Within PBEsol+DMFT, an iron dopant on an aluminum site in double perovskite strontium aluminum niobate (on 1 of 4 sublattice sites) is found to have a maximum PM-phase persistent d-shell moment of 4.628 Bohr magnetons and a maximum short-time (τ = 0) d-shell moment of 4.663 Bohr magnetons.
A tungsten dopant on a cobalt site in CsCl-type cobalt monosilicide (space group Pm-3m, no. 221) (on 1 of 16 sublattice sites) was studied in PBEsol+DMFT, where its maximum PM-phase persistent d-shell moment equals 0.400 Bohr magnetons and its maximum short-time (τ = 0) d-shell moment equals 1.339 Bohr magnetons.
Within PBEsol+DMFT, the (100) surface of Co2Cu5 (space group C2/m) (8.2 Å film) is found to have a maximum PM-phase persistent d-shell moment of 1.459 Bohr magnetons, a maximum short-time (τ = 0) d-shell moment of 1.779 Bohr magnetons and a QP mass enhancement of 4.117.
Within PBEsol+DMFT, Co4Pt5Zn (space group P4/mmm, no. 123) is found to have a maximum PM-phase persistent d-shell moment of 1.549 Bohr magnetons, a maximum short-time (τ = 0) d-shell moment of 1.905 Bohr magnetons and a QP mass enhancement of 3.674.